First-principles data

NbTa2Te6 (P-31m, No. 162) / vdW-DF3-opt2 / volumetric mass density: 8.49 g/cm³ / decomposition energy ΔEd (compound minus competing phases): 50 meV atom⁻¹ / density of states at the Fermi level: 0.69 per eV per atom
Pr2(CN2)3 (C2/m) / DFT-r2SCAN / volumetric mass density: 4.18 g/cm³ / decomposition energy ΔEd (compound minus competing phases): -318 meV atom⁻¹